Simulation summary

Compound; Space group; Case; Theory; Result
Ge3C; P-6m2; -; MACE-MPA-0 (machine-learned potential); "isotropic shear modulus μ (Hill approximation) 29.53 GPa; polycrystalline Young's modulus (Hill) 75.50 GPa; elastic constant C11 88.89 GPa; elastic constant C12 28.90 GPa; elastic constant C13 38.79 GPa; elastic constant C33 132.7 GPa"
AgIn intermetallic; P4/mmm; +3% biaxial strain in the (110) plane, other dimensions held; r²SCAN; calculated electronic band gap 0.0 eV
lanthanum nickel tin oxide La2NiSnO6; P21/c; +1.5% biaxial strain in the (001) plane, other dimensions held; r²SCAN; calculated electronic band gap 2.5 eV
zirconium tungsten vanadium oxide Zr2WVO8; Cmmm; -; LAK; "average DOS within approximately ±0.4 eV of the Fermi level 0.221 states/eV per atom; spin polarisation in the vicinity of the Fermi level 88.33 %; highest spin moment of any atom 2.322 μB"